1. TbAgSe2 in I41md, tetragonal: r²SCAN electron occupation of the 4d subshell per silver atom 9.9, mean energy of the filled silver 4d states measured from the valence band edge -3.76 eV, electron occupation of the 5d subshell per terbium atom 1.8, electron occupation of the 4p subshell per selenium atom 4.8, mean energy of the filled selenium 4p states measured from the valence band edge -3.14 eV
2. LaMo6Se4S4 in P1, triclinic: r²SCAN electron occupation of the 5d subshell per lanthanum atom 1.7, electron occupation of the 4f subshell per lanthanum atom 0.2, band center ε_4f − EF of occupied La states -2.19 eV, electron occupation of the 4d subshell per molybdenum atom 5.2, band center ε_4d − EF of occupied Mo states -2.52 eV, electron occupation of the 4p subshell per selenium atom 4.4